| Crystal | Symmetry | System | Method | Remark | Result |
|---|---|---|---|---|---|
| Ag2SnTeS2 | Cmc21 | - | r²SCAN+rVV10 and r²SCAN | - | Frohlich constant for electrons 0.211; polaron binding energy E_pol (electron) 4.8 meV; polaron effective mass m*_p (electron) 0.097 m0; hole Fröhlich parameter α_h 0.549; polaron binding energy for holes 12 meV; polaron mass for holes 0.59 m0 |
| Al₂₂GdO₃₄ | P1̄ | - | r2SCAN | - | formation energy -3.25 eV atom⁻¹ |
| olivine-type SnCa₂S₄ | - | at 600 kelvin | r²SCAN+rVV10 | - | κ_lat (a axis) 1.3 W/(m·K); b-direction phonon thermal conductivity k_ph 1.9 W/(m·K); c-axis lattice thermal conductivity 2.1 W/(m·K) |
| SnZnCu₂SeS₃ | P1 | - | r2SCAN | - | ε_s 12.7 |
| MgCd3Te4 | I-42m | at 300 K | r²SCAN+rVV10 | - | κ_lat (a axis) 4.1 W/(m·K); b-direction phonon thermal conductivity k_ph 4.1 W/(m·K); c-axis lattice thermal conductivity 3.8 W/(m·K) |
| CuAlCr4Se8 | F-43m | - | r²SCAN and HSE06 | - | elastic modulus c11 121 GPa; elastic modulus c12 59.8 GPa; elastic modulus c44 44.7 GPa |
| AgFe2F8 | C2/m | - | r²SCAN+U and HSE06 | - | maximum polar LO phonon wavenumber 663 cm-1 |
| tetragonal lanthanum oxychloride | P4/nmm | at 300 kelvin | r2SCAN | - | frequency ω at which the normalized cumulative κ_L of 100 nm grains reaches 50% 92 cm-1; frequency ω at which the normalized cumulative κ_L of 100 nm grains reaches 90% 352 cm-1 |
| Fe₄CoMgO₈ | R3m | - | r²SCAN+U and HSE06 | - | electronic contribution to the dielectric constant 4.96; lattice contribution to the static dielectric constant 9.48; index of refraction 2.23; linear birefringence 0.070; normal-incidence reflectivity from ε_∞ 0.145; α_el 20.2 Å³ per formula unit |
| Heusler GaFeCo₂ | - | at 600 kelvin | r2SCAN | - | median phonon MFP for thermal transport 12 nm; v_median of heat-carrying phonons 2.6 km s⁻¹; median τ_ph (heat carriers) 4.5 ps |
| manganese metasilicate clinopyroxene | - | at 600 kelvin | r²SCAN+U | - | frequency at which the normalised accumulated lattice thermal conductivity reaches 50% 66 cm-1; frequency at which the normalised accumulated lattice thermal conductivity reaches 90% 493 cm-1 |
| KSb₂ | C2/m | - | r²SCAN + spin-orbit coupling | The undoped crystal's own electrons and holes change the coefficient by 10 μV/K or more up to 10¹⁹ per cm³ at 600 K and up to 10²⁰ at 900 K, and the second set's often at heavier doping and lower temperature too. Those values, of which some even have their sign reversed, hang on the gap, and on giving electrons and holes the same relaxation time. r2SCAN usually makes a gap too narrow. HSE06 gives these bands a gap of 0.64 eV | Seebeck coefficient α (undoped, direction of maximum σ, T = 300 K) -477 uV/K; Seebeck coefficient α (undoped, direction of maximum σ, T = 600 K) -266 uV/K; Seebeck coefficient α (undoped, direction of maximum σ, T = 900 K) -196 uV/K; Seebeck coefficient α without doping (second most conductive axis, T = 300 K) -217 uV/K; Seebeck coefficient α without doping (second most conductive axis, T = 600 K) -61 uV/K; Seebeck coefficient α without doping (second most conductive axis, T = 900 K) 8 uV/K |
| Nb₃SnS₆ | P6₃22 | hole carriers | HSE06 + spin-orbit coupling | - | max. power factor/τ (T = 300 K) 1.6 ×10¹⁰ W/(m K² s); max. power factor/τ (T = 600 K) 6.4 ×10¹⁰ W/(m K² s); max. power factor/τ (T = 900 K) 13 ×10¹⁰ W/(m K² s) |
| GaY₃N | Pm3̄m | - | r2SCAN | - | plasma frequency 3.2 eV; r.m.s. band velocity at the Fermi level 0.48 ×10⁶ m/s; ω_log 19 meV; Allen–Dynes root-mean-square phonon frequency ω_2 27 meV; EPC constant λ × second moment of the phonon energy ⟨ω²⟩ 170 meV²; phonon energy at which the cumulative electron-phonon coupling λ(ω) reaches half its total 18 meV |
| Au₂Tl₂P₂Se₆ | C2/m | - | r²SCAN + spin-orbit coupling | The undoped crystal's own electrons and holes change the coefficient by 10 μV/K or more up to 10¹⁸ per cm³ at 900 K, and the second set's often at heavier doping and lower temperature too. Those values hang on the gap, and on giving electrons and holes the same relaxation time. r2SCAN usually makes a gap too narrow. HSE06 gives these bands a gap of 1.55 eV | Seebeck coefficient α (undoped, direction of maximum σ, T = 600 K) -486 uV/K; Seebeck coefficient α (undoped, direction of maximum σ, T = 900 K) -363 uV/K; Seebeck coefficient α without doping (second most conductive axis, T = 600 K) -399 uV/K; Seebeck coefficient α without doping (second most conductive axis, T = 900 K) -296 uV/K; Seebeck coefficient α without doping (third most conductive axis, T = 600 K) -635 uV/K; Seebeck coefficient α without doping (third most conductive axis, T = 900 K) -438 uV/K |
| GaInRh₄Sc₂ | P4/mmm | - | r2SCAN | - | T_c (μ* = 0.10) 0.00 K; T_c (μ* = 0.16) 0.00 K |
| CrMnF₅ | C2/c | - | r²SCAN+U | - | pressure shift rate of the highest-frequency vibrational mode 7.3 cm-1/GPa; Grüneisen parameter of the highest-frequency mode 1.00; elastic bulk modulus 86 GPa |
| SnZrS₃ | Pnma | - | r²SCAN+rVV10 | - | root-mean-square displacement of Zr along one axis at 298 K 0.102 angstrom; root-mean-square displacement of Sn along one axis at 298 K 0.138 angstrom; root-mean-square displacement of S along one axis at 298 K 0.106 angstrom |
| Bi2GeTe4 | R-3m | - | r²SCAN + spin-orbit coupling | The undoped crystal's own electrons and holes change the coefficient by 10 μV/K or more up to 10¹⁹ per cm³ at 300 K, up to 10²⁰ at 600 K and up to 10²⁰ at 900 K, and the second set's often at heavier doping and lower temperature too. Those values hang on the gap, and on giving electrons and holes the same relaxation time. r2SCAN usually makes a gap too narrow. HSE06 gives these bands a gap of 0.07 eV | number density of carriers of each sign without doping at 300 K 1.2e+18 cm^-3; number density of carriers of each sign without doping at 600 K 1.2e+19 cm^-3; number density of carriers of each sign without doping at 900 K 3.9e+19 cm^-3 |
| Ca2InVO6 | P21/c | holes | r²SCAN + spin-orbit coupling | - | S (300 K, doping 1e+18 cm⁻³) 780 uV/K; S (300 K, doping 1e+19 cm⁻³) 582 uV/K; S (300 K, doping 1e+20 cm⁻³) 384 uV/K; S (300 K, doping 1e+21 cm⁻³) 189 uV/K |
| TiHfMnO₆ | P4₂nm | - | r²SCAN+U and HSE06 | - | electronic contribution to the dielectric constant 5.95; lattice contribution to the static dielectric constant 32.5; index of refraction 2.44; linear birefringence 0.154; normal-incidence reflectivity from ε_∞ 0.175; α_el 14.4 Å³ per formula unit |
| Ba₂Ge₅Si₃O₁₈ | P6̄ | hole carriers | r²SCAN + spin-orbit coupling | - | S (600 K, doping 1e+18 cm⁻³) 757 uV/K; S (600 K, doping 1e+19 cm⁻³) 559 uV/K; S (600 K, doping 1e+20 cm⁻³) 360 uV/K; S (600 K, doping 1e+21 cm⁻³) 162 uV/K |
| NiFeV4O12 | C2 | - | r²SCAN+U and HSE06 | - | elastic modulus c46 6.1 GPa |
| GaInZnTe₂Se₂ | P1 | at 600 kelvin | r²SCAN+rVV10 | - | lattice component of thermal conductivity (κ_l) 2.4 W/(m·K); k_L (no isotope scattering) 2.4 W/(m·K); phonon thermal conductivity for a grain size of 100 nm 1.5 W/(m·K); lattice thermal diffusivity (D_lat) 1.7 mm²/s; constant-volume heat capacity 1.43 MJ/(m³ K); heat-capacity-weighted anharmonic linewidth-to-frequency ratio in percent 2.5 |
| CaSn5Te6 | C2/m | - | r²SCAN + spin-orbit coupling | The undoped crystal's own electrons and holes change the coefficient by 10 μV/K or more up to 10¹⁸ per cm³ at 600 K and up to 10¹⁹ at 900 K, and the second set's often at heavier doping and lower temperature too. Those values hang on the gap, and on giving electrons and holes the same relaxation time. r2SCAN usually makes a gap too narrow. HSE06 gives these bands a gap of 0.51 eV | undoped electrical conductivity over relaxation time along the best-conducting direction at 300 K 0.00091 ×10¹⁸ per Ω m s; undoped electrical conductivity over relaxation time along the best-conducting direction at 600 K 0.11 ×10¹⁸ per Ω m s; undoped electrical conductivity over relaxation time along the best-conducting direction at 900 K 0.94 ×10¹⁸ per Ω m s; second-largest eigenvalue of the σ/τ tensor at zero doping and 300 K 0.00062 ×10¹⁸ per Ω m s; second-largest eigenvalue of the σ/τ tensor at zero doping and 600 K 0.077 ×10¹⁸ per Ω m s; second-largest eigenvalue of the σ/τ tensor at zero doping and 900 K 0.68 ×10¹⁸ per Ω m s |
| BiSr₃NaO₆ | R3̄c | at 600 kelvin | r2SCAN | - | force from third-order IFCs as % of that from second-order IFCs at classical thermal displacements 24; 100 × τ_4ph⁻¹/τ_total⁻¹ for heat-carrying modes 14; 100 × κ_C/(κ_P + κ_C) 26 |
| IrRuMg₄Ge₂ | P6̄m2 | - | r2SCAN | - | ω_p (E ∥ a) 6.0 eV; ħω_p,c 2.4 eV |
| Fe₃Sr₂O₃S₂ | Pbam | - | r2SCAN | - | root-mean-square displacement of Sr along one axis at 0 K 0.041 angstrom; root-mean-square displacement of Fe along one axis at 0 K 0.049 angstrom; root-mean-square displacement of O along one axis at 0 K 0.059 angstrom; root-mean-square displacement of S along one axis at 0 K 0.052 angstrom |
| SC16 gallium arsenide | - | at 300 kelvin | r2SCAN | - | frequency at which the normalised accumulated lattice thermal conductivity reaches 50% 46 cm-1; frequency at which the normalised accumulated lattice thermal conductivity reaches 90% 118 cm-1 |
| Sn₃GeS₄ | Pm | at 600 kelvin | r²SCAN+rVV10 | - | lattice component of thermal conductivity (κ_l) 1.1 W/(m·K); k_L (no isotope scattering) 1.2 W/(m·K); phonon thermal conductivity for a grain size of 100 nm 0.99 W/(m·K); lattice thermal diffusivity (D_lat) 0.66 mm²/s; constant-volume heat capacity 1.73 MJ/(m³ K); heat-capacity-weighted anharmonic linewidth-to-frequency ratio in percent 4.9 |
| ZnAg₂O₄ | I4₁/a | hole carriers | r²SCAN + spin-orbit coupling | The undoped crystal's own electrons and holes change the coefficient by 10 μV/K or more up to 10¹⁹ per cm³ at 900 K, and the second set's often at heavier doping and lower temperature too. Those values, of which some even have their sign reversed, hang on the gap, and on giving electrons and holes the same relaxation time. r2SCAN usually makes a gap too narrow. HSE06 gives these bands a gap of 2.18 eV | S (900 K, doping 1e+18 cm⁻³) -1 uV/K; S (900 K, doping 1e+19 cm⁻³) 484 uV/K; S (900 K, doping 1e+20 cm⁻³) 428 uV/K; S (900 K, doping 1e+21 cm⁻³) 231 uV/K |
| xilingolite (Bi₂Pb₃S₆) | - | at 300 kelvin | r²SCAN+rVV10 | - | frequency ω at which the normalized cumulative κ_L of 100 nm grains reaches 50% 35 cm-1; frequency ω at which the normalized cumulative κ_L of 100 nm grains reaches 90% 144 cm-1 |